Simulation summary

AgSeO3 [P21/m] (on the lattice of AgTeO3) was studied in EV93 (remark: doubtful), where its harmonic average of the effective mass of holes over crystal directions equals 3.920 m0.
BaCuSbTe3 [P21/m, monoclinic] was studied in SG4, where its harmonic average of the effective mass of holes over crystal directions equals 0.775 m0.
Within GGA-PBEsol, Pb2Mg6Se7S [Cm] (remark: doubtful: it relaxed to a cell whose proportions differ from the given one's by over 8%) is found to have a harmonic average of the effective mass of holes over crystal directions of 0.469 m0.
TeAsI [P21/m, monoclinic] (+1.2% biaxial strain in the (100) plane) was studied in r2SCAN+D3(BJ), where its harmonic average of the effective mass of holes over crystal directions equals 0.600 m0, its energy relative to the unstrained structure equals 1.521 meV per atom and its average in-plane normal stress (+ tensile, − compressive) equals 0.620 GPa.
Mg2AgAlSe4 [I-42m] was studied in r²SCAN, where its harmonic average of the effective mass of holes over crystal directions equals 1.622 m0, its isotropic shear modulus μ (Hill approximation) equals 17.70 GPa, its E_VRH equals 47.84 GPa, its C11 equals 69.83 GPa and its C12 equals 46.76 GPa.
Within mBJ, LaSc3O6 [Imm2] (+1% biaxial strain in the (010) plane, other dimensions held) is found to have a harmonic average of the effective mass of holes over crystal directions of 1.443 m0.
C4H4O2 [P21] (at 1 GPa) was studied in rVV10 (remark: doubtful: two programs disagree under rVV10), where its harmonic average of the effective mass of holes over crystal directions equals 3.013 m0.
Within r²SCAN, Mg3Hg2S4Se [I-4m2, tetragonal] is found to have a harmonic average of the effective mass of holes over crystal directions of 0.506 m0.
Within r²SCAN, Cs2TiI3Cl3 [Fmm2, orthorhombic] is found to have a harmonic average of the effective mass of holes over crystal directions of 0.724 m0.
Within r2SCAN+D3(BJ), C10H12N2 [P21/c, monoclinic] (at 0.5 GPa) is found to have a harmonic average of the effective mass of holes over crystal directions of 1.889 m0.
C6H9N3S2 [P21, monoclinic] (at 1 GPa) was studied in PBEsol+D3(BJ), where its harmonic average of the effective mass of holes over crystal directions equals 6.979 m0.
ScAl3S4F4 [P3m1, trigonal] was studied in HSE06+D3 (remark: doubtful), where its harmonic average of the effective mass of holes over crystal directions equals 2.923 m0.
Within rev-vdW-DF2, HfPtS4 [P1, triclinic] (at 1.5 GPa) is found to have a harmonic average of the effective mass of holes over crystal directions of 0.963 m0.
Within r²SCAN, Ag2SnPbTe4 [Fmm2] is found to have a harmonic average of the effective mass of holes over crystal directions of 0.488 m0.
Within GGA-PBEsol, SrNb2O6 [Pbcn, orthorhombic] (remark: doubtful) is found to have a harmonic average of the effective mass of holes over crystal directions of 3.763 m0.
CdHgZn2S4 [Pm, monoclinic] was studied in LMBJ (remark: doubtful), where its harmonic average of the effective mass of holes over crystal directions equals 0.621 m0.
Within SCAN+rVV10, Li2Ti7Nb6O30 [P3, trigonal] (-4.5% uniaxial strain along [1-100]) (remark: doubtful) is found to have a harmonic average of the effective mass of holes over crystal directions of 2.627 m0.
COTe [R3m, rhombohedral] was studied in r2SCAN+D3(BJ), where its harmonic average of the effective mass of holes over crystal directions equals 1.518 m0.
C3H20N4O10 [Fmm2, orthorhombic] was studied in r2SCAN+D3(BJ) (remark: doubtful), where its harmonic average of the effective mass of holes over crystal directions equals 5.785 m0.
Within TASK, BaSrBi4O8 [Cm] (remark: doubtful) is found to have a harmonic average of the effective mass of holes over crystal directions of 1.536 m0.
Within TASK, Mg5BeNiS8 [Immm] is found to have a harmonic average of the effective mass of holes over crystal directions of 0.909 m0.
Cu3Sc3SiSe8 [P-4, tetragonal] was studied in GGA-PBEsol (remark: doubtful), where its harmonic average of the effective mass of holes over crystal directions equals 2.270 m0.
Within HSE, Mg2RuH6 [Fm-3m, cubic] (at 3 GPa) (remark: doubtful) is found to have a harmonic average of the effective mass of holes over crystal directions of 8.472 m0.
Within HSE06+D3, Kr [Fm-3m, cubic] (at 1.5 GPa) (remark: doubtful) is found to have a harmonic average of the effective mass of holes over crystal directions of 1.536 m0.
Within vdW-DF2, chalcopyrite AgAlS2 (+3% shear strain between [110] and [001]) is found to have a harmonic average of the effective mass of holes over crystal directions of 1.401 m0, an energy relative to the unstrained structure of 1.620 meV per atom and a τ_shear of 0.755 GPa.
CdSiP2 [I-42d] (+0.75% biaxial strain in the (001) plane) was studied in OFR2, where its harmonic average of the effective mass of holes over crystal directions equals 0.281 m0, its energy relative to the unstrained structure equals 0.659 meV per atom and its average in-plane normal stress (+ tensile, − compressive) equals 0.733 GPa. When unstrained CdSiP2 (chalcopyrite, I-42d) is measured, the hole mass is 0.7 m_e.
BP [P63/mmc, hexagonal] (-1.5% biaxial strain in the (0001) plane) was studied in GFN1-xTB (tight binding), where its harmonic average of the effective mass of holes over crystal directions equals 0.481 m0, its energy relative to the unstrained structure equals 13.42 meV per atom and its average in-plane normal stress (+ tensile, − compressive) equals -8.811 GPa.
Within r2SCAN+D3(BJ), BaP2O4H4 [Ccce] (+0.5% uniaxial strain along [001]) is found to have a harmonic average of the effective mass of holes over crystal directions of 1.513 m0.
Within mBJ, Sr3HfTiMnO9 [P3m1, trigonal] is found to have a harmonic average of the effective mass of holes over crystal directions of 1.379 m0 and a maximum spin magnetic moment on a single atom of 2.528 μB.
AsOF [P21, monoclinic] was studied in AK13, where its harmonic average of the effective mass of holes over crystal directions equals 2.100 m0.
Within GGA-PBEsol, Cd5BeS3Te3 [Cm, monoclinic] (-2.4% biaxial strain in the (001) plane) is found to have a harmonic average of the effective mass of holes over crystal directions of 0.260 m0, an energy relative to the unstrained structure of 7.155 meV per atom and an average in-plane normal stress (+ tensile, − compressive) of -1.749 GPa.
Within r²SCAN, La2FeAlO6 [C2/m, monoclinic] (+3% biaxial strain in the (001) plane, other dimensions held) (remark: doubtful) is found to have a harmonic average of the effective mass of holes over crystal directions of 1.813 m0.